With LDA, we obtain for Sn-substituted ZrO₂ (monoclinic, P21/c) with a Sn cation fraction of 6.25% (fully relaxed, single Zr₃₀Sn₂O₆₄ SQS) (remark: not checked against measurements) a shortest edge of the pseudocubic cell of 5.084 Å, a middle edge of the pseudocubic cell of 5.176 Å and a longest edge of the pseudocubic cell of 5.246 Å.
With r2SCAN, we obtain for t-phase Hf₀.₅Zr₀.₅O₂ (P42/nmc) with 6.25% Lu (cation-site basis) and 1.56% compensating O vacancies (O-site basis) (epitaxially strained to the (111) plane of the polar phase at -2% biaxial strain, in its own lowest-energy orientation, single Hf₁₅Zr₁₅Lu₂O₆₃ SQS) (remark: not checked against measurements; the tetragonal cell is distorted, and is tetragonal only on average) a shortest edge of the pseudocubic cell of 5.091 Å, a middle edge of the pseudocubic cell of 5.092 Å and a longest edge of the pseudocubic cell of 5.221 Å.
With r2SCAN+rVV10, we obtain for P21/c HfO₂ with 6.25% of the cations replaced by La, charge-balanced by O vacancies at 1.56% site concentration (epitaxially strained to the (111) plane of the polar phase at +2% biaxial strain, in its own lowest-energy orientation, single Hf₃₀La₂O₆₃ SQS) (remark: not checked against measurements) a shortest edge of the pseudocubic cell of 4.973 Å, a middle edge of the pseudocubic cell of 5.135 Å and a longest edge of the pseudocubic cell of 5.321 Å.
Calculations on antipolar Pbca HfO₂ doped with 12.5 cat.% Si that successively fills adjacent cation planes perpendicular to the b axis of the polar phase (no external stress, supercell composition Hf₂₈Si₄O₆₄) with PBEsol (remark: not checked against measurements) yield a shortest edge of the pseudocubic cell of 4.931 Å, a middle edge of the pseudocubic cell of 5.047 Å and a longest edge of the pseudocubic cell of 5.164 Å.
Calculations on Ce:Hf₀.₅Zr₀.₅O₂ in the antipolar Pbca phase, 6.25 cation% Ce (epitaxially strained to the (001) plane of the polar phase at +1% biaxial strain, in its own lowest-energy orientation, single Hf₁₅Zr₁₅Ce₂O₆₄ SQS) with LDA (remark: not checked against measurements) yield a shortest edge of the pseudocubic cell of 4.959 Å, a middle edge of the pseudocubic cell of 5.075 Å and a longest edge of the pseudocubic cell of 5.267 Å.
Calculations on monoclinic (P21/c) Hf0.5Zr0.5O2 with Al on 12.5% of the cation sites and compensating vacancies on 3.12% of the O sites (clamped to the polar phase's (001) plane at -2% biaxial strain, in its own lowest orientation, one quasi-random Hf14Zr14Al4O62 cell) with r2SCAN+rVV10 (remark: not checked against measurements) yield a shortest edge of the pseudocubic cell of 4.897 Å, a middle edge of the pseudocubic cell of 5.124 Å and a longest edge of the pseudocubic cell of 5.290 Å.
Calculations on the antipolar Pbca phase of HfO₂ with 9.38% of anion sites occupied by N and 4.69% of O sites left vacant for charge compensation (no external stress, supercell composition Hf₃₂O₅₅N₆) with PBEsol (remark: not checked against measurements) yield a shortest edge of the pseudocubic cell of 5.029 Å, a middle edge of the pseudocubic cell of 5.071 Å and a longest edge of the pseudocubic cell of 5.154 Å.
Calculations on m-HfO₂ (space group P21/c) with substitutional Nb at 6.25% of cation sites and N at 3.12% of anion sites (fully relaxed, single Hf₃₀Nb₂O₆₂N₂ SQS) with LDA (remark: not checked against measurements) yield a shortest edge of the pseudocubic cell of 5.043 Å, a middle edge of the pseudocubic cell of 5.130 Å and a longest edge of the pseudocubic cell of 5.220 Å.